ordered InP0.6As0.4 (space group I-4m2) | GFN1-xTB (tight binding) | C44: 24.52 GPa | polycrystalline Poisson's ratio ν (Hill average): 0.353 | Vickers hardness (empirical model): 3.029 GPa | polycrystalline longitudinal sound velocity: 4.202 km s⁻¹ | transverse sound velocity vt of the polycrystalline aggregate: 2.003 km s⁻¹ | Debye temperature derived from elastic moduli: 223.2 K